crystal & symmetry & system & theory & remark & result \\
\hline
Zr3Nb2Ga3 & P63/mcm, #193 & Zn_{Ga} center, 1 in 12 & r2SCAN+rVV10 & - & electronic density of states near the Fermi level (within about 0.4 eV) 0.619 states/eV per atom \\
Si5C & I-4m2, #119 & Va_{Si}× center (site 1 of 3), 30-atom cell & GFN1-xTB (tight binding) & - & electronic density of states near the Fermi level (within about 0.4 eV) 0.090 states/eV per atom \\
A15 Ti3Ir & Pm-3n, #223 & Ti_{Ir}× center, 32-atom cell & DFT (r2SCAN) & doubtful: the average over energy may be far from the value at the Fermi level itself, and can even change the other way & electronic density of states near the Fermi level (within about 0.4 eV) 1.259 states/eV per atom \\
La2LiAg3 & R-3m, #166 & - & vdW-DF-C09 & - & electronic density of states near the Fermi level (within about 0.4 eV) 1.017 states/eV per atom; maximum phonon frequency at Γ (simulation cell) 350.2 cm^-1 \\
ScAlAs2 & R-3m, #166 & Sn_{Al} center, 1 in 7 & LAK & - & electronic density of states near the Fermi level (within about 0.4 eV) 0.194 states/eV per atom \\
WIr3O8 & Cmmm & P substituting for O (site 1 of 3), 1 in 16 & vdW-DF-cx & - & electronic density of states near the Fermi level (within about 0.4 eV) 0.397 states/eV per atom \\
Ti6CSi2 & P-62m & - & DFT (PBE) & - & electronic density of states near the Fermi level (within about 0.4 eV) 0.557 states/eV per atom \\
ZnBi & Pbca, #61 & Pb_{Bi} center, 12.5% Pb & DFT-LDA & - & electronic density of states near the Fermi level (within about 0.4 eV) 0.286 states/eV per atom \\
Zr2Ta5C7 & P-1, #2 & Zr_{Ta}× center (site 3 of 3), 28-atom cell & revPBE & - & electronic density of states near the Fermi level (within about 0.4 eV) 0.285 states/eV per atom \\
WRuSi & P31m, #157 & Va_{Si}× center (9-fold site), 27-atom cell & DFT (r2SCAN) & doubtful: the average over energy may be far from the value at the Fermi level itself, and can even change the other way & electronic density of states near the Fermi level (within about 0.4 eV) 0.781 states/eV per atom \\
PtPd2NiGe4 & Pm, #6 & - & DFT (r2SCAN) & - & electronic density of states near the Fermi level (within about 0.4 eV) 0.292 states/eV per atom \\
PtSn4 & Ccce & Pd substituting for Pt, 25% Pd & DFT (PBE) & - & electronic density of states near the Fermi level (within about 0.4 eV) 0.393 states/eV per atom \\
ordered Sn0.4Si0.1Ge0.5 & R3m, #160 & N_{Ge} center (next to 3 Ge and 1 Sn), 20% N & DFT (r2SCAN) & - & electronic density of states near the Fermi level (within about 0.4 eV) 0.228 states/eV per atom \\
HfZrTiN3 & P3m1 & neutral N vacancy (next to 3 Ti and 3 Zr), 24-atom cell & DFT (PBE) & - & electronic density of states near the Fermi level (within about 0.4 eV) 0.377 states/eV per atom \\
KNa4Ba & P-6m2, #187 & Va_{Ba}× center, 36-atom cell & DFT (PBEsol) & - & electronic density of states near the Fermi level (within about 0.4 eV) 0.724 states/eV per atom \\
ZrMoN2 & P-6m2, #187 & - & DFT-LDA & - & electronic density of states near the Fermi level (within about 0.4 eV) 0.463 states/eV per atom \\